Simulation summary

HSE06 predicts that the Cr(Mo) defect in Mo₂BaK₂O₈ (R3̄m, no. 166) (substituted fraction x = 1/4) has a theoretical largest energy gap near the Fermi level of 4.503 eV and a theoretical HOMO-LUMO energy gap ΔEHL of 4.503 eV.

PBEsol gives CeRbS₂ (R3̄m, no. 166) a maximum spin magnetic moment on a single atom of 0.912 μB.

r2SCAN+D3(BJ) gives a sheet of Bi2S2Te (R-3m) (3 layers) a cleaving energy of 0.32 J m⁻².

SCAN gives the CdBeSe₂(110) surface (I4̄2d, no. 122) (t_film = 4.0 Å) a theoretical direct band gap of 3.061 eV.

r2SCAN predicts that the CuAu₃(0001) surface (P6₃/mmc, no. 194) (t_film = 11.7 Å) (remark: doubtful) has a density of electronic states g(E) within roughly 0.2 eV on either side of the Fermi level of 0.303 states/eV per atom.

PBEsol+D3(BJ) predicts that the CuAu(112̄0) surface (R3̄m, no. 166) (t_film = 12.7 Å) has a vacuum work function of 4.80 eV.

PBEsol gives the Na(Ca) defect (site 1 of 2) in MoCaO₄ (C2/m, no. 12) (substituted fraction x = 1/4) a total spin magnetic moment of the cell of 1 μB and a maximum spin magnetic moment on a single atom of 0.232 μB.

PBEsol predicts that Mn₂WSi (Cmmm, no. 65) has an average volume per atom of 11.8 Å^3/atom.

r2SCAN gives the (100) surface of HfNi2Si2 (P4/nmm) (5.5 Å film) a γ_surf of 2.22 J m⁻².

HSE06 gives the Al(In) defect in BiIn (P4/nmm, no. 129) (substituted fraction x = 1/16) (remark: doubtful: it includes the strain energy of another functional's geometry) a substitution energy E_sub of 0.32 eV.

PBEsol predicts that the Gd(Bi) defect in Bi₂O₂Te (I4/mmm, no. 139) (substituted fraction x = 1/10) has a substitution energy E_sub of -5.05 eV.

r2SCAN predicts that CuAuCa₂ (P4/mmm, no. 123) has a lattice parameter along the a axis of 5.037 angstrom and a c of 3.592 angstrom.

r2SCAN predicts that the Cl(O) defect in BiCu₃O₄ (Pm3̄n, no. 223) (substituted fraction x = 1/16) has a lattice parameter along the a axis of 5.781 angstrom, a ⟨dNN⟩ (dopant site, 3-fold coordination) of 2.292 angstrom and a ΔV/V (per-atom volumes) of 4.655 %.

r2SCAN+D3(BJ) predicts that Hf3Ti2Se8Te2 (Cm) has a ΔEf of -1.32 eV/atom.

HSE06 predicts that a neutral Lu vacancy in NaLuRuH6 (F-43m) (36-atom cell, from the pure elements) (remark: doubtful: it includes the strain energy of another functional's geometry) has an E_f of 9.15 eV.

r2SCAN predicts that the Cl(O) defect (site 1 of 3) in CuBa₂Si₂O₇ (P4̄2₁m, no. 113) (substituted fraction x = 1/28) has a substitution energy E_sub of 4.05 eV.